DFT results

As measured, AgCl (Fm-3m) has a band gap of 3.2 eV (indirect). With r2SCAN, we obtain for rock-salt AgCl (space group #225) a computed widest gap near the Fermi level of 1.427 eV and a computed gap between filled and empty levels of 1.427 eV.
Calculations on ordered Sn0.25Si0.5Ge0.25 (space group #160) with PBE yield an energy of mixing from SnSi3 and SnGe3 in the R3m structure of 19.76 meV/atom.